First-principles data

r²SCAN+rVV10 gives titanium-doped zinc blende Al0.75Sc0.25N, 12.5% of cation sites, with vacancy compensation on 4.17% of cation sites (unstressed, disorder represented by a single Al28Sc12Ti6N48 quasirandom cell) (remark: not checked against measurements) an a of 4.534 Å.
HSE06 (relaxed in HSE06) predicts that interstitial F in amorphous In2O3 (at a site where it rests at charge -1 as a fluoride ion, with F bonded to In at 2.23 Å, In at 2.40 Å, In at 2.41 Å, In at 2.58 Å, Fermi level at the conduction band minimum, against ½F2) (remark: a learned potential made the glass; not checked against measurements; one site in one model) has an E^f (q = -1) of -3.32 eV.
r²SCAN+rVV10 predicts that SiH4 adsorbed on bare tetragonal SrTiO3(001), TiO2-ended (coverage 0.83 per nm², intact) (remark: the real surface's reconstruction is left out) has an adsorption-induced deformation energy of the surface of 0.90 eV, an adsorbate preparation energy of 2.47 eV, an E_int between the deformed adsorbate and surface of -4.76 eV, a dispersion component of the adsorption energy from the nonlocal correlation functional of -0.22 eV, a zero-point vibrational energy difference upon adsorption of 0.12 eV and a highest adsorbate harmonic frequency of 2208 cm-1.
PBE0-D3(BJ)//ωB97X-D3(BJ) predicts that the gas-phase ligand exchange Ni(CH2CHCH2)2 + AlH3 → NiH(CH2CHCH2) + AlH2(CH2CHCH2) (remark: not checked against measurements) has a 298 K reaction enthalpy of 112.2 kJ mol⁻¹.
CCSD(T)//PBE0-D3(BJ) gives the gas-phase reaction AsBr3 + NH3 → AsBr2(NH2) + HBr (remark: not checked against measurements; the saddle lies below the separated products; the barrier from the reactants' complex may be much higher) an enthalpy of activation at 298 K (one step, relative to separated reactants) of 36.9 kJ mol⁻¹.
HSE06 ΔSCF predicts that a Hf atom (bonded to 6 O at 1.95 to 2.58 Å; 5.7 Å into the amorphous HfO2 from the interface) in a stack of HfO2/GaAs(110) interface (remark: atoms' shifts narrowly missed their lab check; one small model of the interface; the frozen core made Hf's shifts 21% too large in test molecules) has a ΔBE(Hf 4f) vs. the amorphous HfO2 interior mean of -0.03 eV.
r²SCAN+rVV10 predicts that the reaction CH3* + H* → CH4(g) (recombinative desorption) at two bonded surface atoms (Ga-CH3 and P-H) on In0.5Ga0.5P (110) surface, otherwise clean (1.36 nm² surface cell) (remark: not checked against measurements; one random arrangement of the alloy) has a net reaction energy to the desorbed, separated products of 0.09 eV, a ΔE_rxn (adsorbed products, before desorption) of -0.09 eV and an E_des of the gaseous product of 0.18 eV.
DFT-PBEsol predicts that NiSi (MnP-type), (011) twin boundary, Ti on Ni site (1 solute atom per 0.66 nm²) (remark: not checked against measurements) has a minimum segregation energy over all sites, relative to a substitutional site in bulk NiSi (negative if bound) of -0.33 eV.
CCSD(T)//ωB97X-D3(BJ) predicts that the SH⁻ + La(SH) fragmentation channel in DEA to gaseous La(SH)2 (remark: not checked against measurements) has a thermodynamic energy threshold E_thr at 0 K of 1.44 eV.
transition-state theory on r²SCAN+rVV10 predicts that one Ar atom in fluorosilicate glass (SiOF) with 7% F (modelled as Si36F8O68) (at one cell's bottleneck, in a ring of 8 Si and 8 O atoms, centred 2.44 Å from the nearest atom of the undisturbed glass, closest contact Ar to O 2.76 Å) (remark: not checked against measurements; the glass is a bond-switching model; uncertain by an order of magnitude or more; a real film may be far more permeable) has a log_10 of the 200 °C dilute-gas permeability through that cell, expressed in mol s⁻¹ m⁻¹ Pa⁻¹ of -18.9, a log_10 of the 400 °C dilute-gas permeability through that cell, expressed in mol s⁻¹ m⁻¹ Pa⁻¹ of -17.4 and a log_10 of the 900 °C dilute-gas permeability through that cell, expressed in mol s⁻¹ m⁻¹ Pa⁻¹ of -15.9.
HSE06 + Boltzmann transport with a constant mean free path predicts that breithauptite (NiSb) (r2SCAN-relaxed structure) (remark: the same calculation in r2SCAN missed its lab check; the mean Hall coefficient's sign depends on the scattering that is assumed) has an initial slope dρ_H/dB of the ordinary Hall resistivity for B ∥ a at 295 K (negative if electron-like) of 0.788 ×10⁻¹⁰ m³/C, an initial slope dρ_H/dB of the ordinary Hall resistivity at 295 K for B ∥ c (negative if electron-like) of -0.829 ×10⁻¹⁰ m³/C and a directional mean of the ordinary Hall coefficient for ωcτ ≪ 1 at 295 K (RH < 0 for electrons) of 0.249 ×10⁻¹⁰ m³/C.
r²SCAN ΔSCF predicts that a Na–Ge defect pair (Na_{i}–Ge_{Si}) in alpha-quartz SiO2 (charge +1, atom: Ge with 4 O at 1.73 to 1.76 Å, part of the defect) (remark: such values missed their lab check) has a Ge 2p binding energy minus that of germanium substituting for silicon in charge state 0 of 0.96 eV, an initial-state Ge 2p binding-energy shift with respect to the Ge_Si defect with charge 0 of 0.98 eV and a final-state screening term in ΔEB(Ge 2p) relative to Ge_Si(q = 0) of -0.02 eV.
r²SCAN+rVV10 gives rutile-type TiO2 with 1 substitutional Al on the Ti sublattice and 1 interstitial H per 16-formula-unit cell (lowest-energy configuration found, relaxed to zero stress, space group P1, parent rutile axes with a ≤ b) (remark: this method missed its lab check; the rutile cell can't hold a distortion that may lower it; the cell is polar, so this may be a frozen ferroelectric's response; undoped rutile TiO2 comes out much too soft) an a-axis soft-mode frequency of 142 cm-1, a frequency of the soft mode polarized along b of 75 cm-1, a soft-mode frequency along the c axis of 76 cm-1, a soft-mode fraction of the ionic dielectric constant along a of 0.15, a soft-mode fraction of the ionic dielectric tensor component ε_ion,bb of 0.20 and a proportion of the ionic dielectric response along c arising from the soft phonon of 0.20.
r²SCAN ΔSCF on r²SCAN+rVV10 geometries predicts that a C atom (bonded to 3 H and S) of intact adsorbed MeSH on pristine copper (111) substrate (coverage = 1.14/nm2) (remark: its lab check passed, but had no case like this) has a C 1s core-level binding energy (CLBE, Fermi-level reference, aligned to one measured peak) of 285.37 eV.
DFT-r2SCAN predicts that an O atom (bonded to 4 Zn; 3.30 Å from the defect) at an O vacancy holding one H (charge +1; as H on metal; the missing O was bonded to 2 Ga and 1 Zn; nearest metals Ga at 1.7 Å, Zn at 2.9 Å, Ga at 3.0 Å, Zn at 3.4 Å and Zn at 3.4 Å) in amorphous oxide of Ga and Zn in the atomic ratio 1:2 (remark: such values missed their lab check; a learned potential made the glass) has a ¹⁷O C_Q of -1.94 MHz and an asymmetry parameter η of the electric field gradient tensor of 0.41.
transition-state theory on rev-vdW-DF2//r²SCAN+rVV10 predicts that bis(cyclopentadienyl)dihydridomolybdenum adsorbed on a full inhibitor layer of aniline (bound by aniline → C6H6N* + ½ H2; 4.5 per nm²), less one molecule per cell, on pristine (100) surface of TiN (A = 1.78 nm², P = 10 Pa) (remark: not checked against measurements; with estimated vibrations) has a log₁₀ of the equilibrium fractional surface coverage of the undissociated molecule at 250 °C, reactions excluded of -10.2.
ωB97M-V//ωB97X-D3(BJ) predicts that the gas-phase dissociation AlHMe2⁺ → AlMe2⁺ + H (remark: not checked against measurements) has a D(0 K) of 0.48 eV.
DFT-r2SCAN gives an O atom (bonded to 3 In and 1 Zn; 2.74 Å from the defect) at an O vacancy (charge +2; the missing O was bonded to 3 In and 1 Zn; nearest metals Zn at 2.5 Å, In at 2.6 Å, In at 2.7 Å, In at 2.7 Å and In at 3.0 Å) in amorphous In-Zn oxide (In:Zn = 5:1) (remark: such values missed their lab check; a learned potential made the glass) a ¹⁷O C_Q of 3.98 MHz and an asymmetry parameter η of the electric field gradient tensor of 0.27.
DFT-r2SCAN gives an O atom (bonded to 3 In; 3.95 Å from the defect) at an O vacancy holding one H (charge +1; as H on metal; the missing O was bonded to 4 In; nearest metals In at 2.0 Å, In at 2.3 Å, In at 2.5 Å, In at 2.7 Å and In at 3.6 Å) in a-InGaZnO (In:Ga:Zn = 2:1:1) (remark: not checked against measurements; a learned potential made the glass; without the cell's charged background, about 0.2 eV higher per unit of positive charge; with the core hole its sign may differ) an initial-state O 1s core-level binding energy shift relative to the O average in the defect-free film of -0.12 eV and an O 1s BE shift (initial state only, same atom, defective minus pristine) of 0.23 eV.
DFT (LDA) predicts that wurtzite AlN with Y on 16.7% of the cation sites (stress-free, one quasi-random Al40Y8N48 cell, single domain) (remark: not checked against measurements) has a stiffness matrix element C11 of 312 GPa, a stiffness matrix element C12 of 144 GPa, a stiffness matrix element C13 of 124 GPa, a stiffness matrix element C33 of 278 GPa and a stiffness matrix element C44 of 92 GPa.
ωB97M-V//r²SCAN+rVV10 gives an inhibitor layer of dichlorodimethylsilane (bound by SiMe2Cl2 + H* → SiC2H6Cl* + HCl) on amorphous Si3N4 film surface with NH2 and NH site densities of 4.3 and 4.3 nm⁻², respectively (1.16 nm² supercell) (remark: r2SCAN+rVV10 missed its lab check on layers' densities and losses; one patch of a glass that a learned potential made; the slab has a lower form) a saturation density of molecules, until sites are exhausted or further molecules bind over 0.5 eV more weakly than the first of 2.6 molecules per nm².
DFT-HSE06 predicts that Sn substituting for Mo in free-standing monolayer 2H-MoS2 (remark: such values missed their lab check) has a (2−/−) defect level above the top of the valence band of 2.10 eV, a (2−/−) defect level below the bottom of the conduction band of 0.13 eV and a position of the -1/-2 defect transition level relative to E_vac of -4.28 eV.
r²SCAN+rVV10 gives a short-circuited CoAl(110)/Hf0.5Zr0.5O2(001)/CoAl(110) capacitor with a ferroelectric Pca2_1 film (monodomain ordered-alloy ferroelectric 8 cation layers thick, CsCl-type CoAl constrained to its in-plane lattice, abrupt interfaces, polarization with respect to Fm-3m fluorite) (remark: not checked against measurements) an avg. out-of-plane polar cation–anion offset (bulk) of 0.29 Å.
one-shot HSE06 on r²SCAN+rVV10 orbitals and geometries predicts that a free-standing (111) film of 5 cation layers cut from polar orthorhombic (Pca21) HfO2 (polar axis c, with 4 H2O taken up on each face and 1 × (H⁺ taken off on the positive face and H⁺ added on the negative face) per 45 Å² cell) (remark: not checked against measurements) has an E_surf (mean of both faces, relative to the crystal and free H2O at 0 K) of -0.20 J m-2, a formation energy relative to monoclinic P21/c bulk and gas-phase H2O at 0 K of 16.0 meV per cation, a parent-crystal ΔE vs. bulk monoclinic (P21/c) of 71.9 meV per cation and a total adsorption energy E_ads of H2O per cell, referenced to the clean film (negative = exothermic) of -8.724 eV.